{"compound": "Li3MgHf12N16", "space_group": "Immm", "method": "DFT-r2SCAN", "bulk modulus [GPa]": 244}
{"compound": "trigonal Rh₃Mg₂Dy", "space_group": "P3̄m1, no. 164", "method": "DFT-r2SCAN", "bulk modulus [GPa]": 124}
{"compound": "monoclinic SnRh₂NiCu₄O₈", "space_group": "P2/m, no. 10", "method": "r2SCAN+U", "bulk modulus [GPa]": 165}
{"compound": "TiV4MoSi2", "space_group": "P-4m2", "method": "DFT-r2SCAN", "computed band gap [eV]": 0.00}
{"compound": "tetragonal Al₄GeO₈", "space_group": "P4̄m2, no. 115", "method": "DFT-r2SCAN", "Debye mean of the sound speeds [km/s]": 6.13, "highest sound speed in any direction [km/s]": 9.73, "lowest sound speed in any direction [km/s]": 5.36, "acoustic impedance of a polycrystal [MRayl]": 40.3, "least lattice thermal conductivity at 300 K by Cahill's model [W/(m K)]": 1.69}
{"compound": "rhombohedral Pd₆PmH", "space_group": "R3̄, no. 148", "method": "DFT-r2SCAN", "volume [Å³ per atom]": 14.9}
{"compound": "orthorhombic CaNaN", "space_group": "Pnma, no. 62", "method": "DFT-r2SCAN", "energy of formation [eV per atom]": -0.48}
{"compound": "Ta2V4O9", "space_group": "P3c1", "method": "r2SCAN+U", "shear modulus [GPa]": 81, "Young's modulus [GPa]": 210}